Calculated properties

1. AuCo₂Sn in P-6m2, hexagonal, spins alternating (0001) planes: PBEsol (remark: doubtful) mean density of states in a window of roughly ±0.4 eV centred on E_F 1.550 states/eV per atom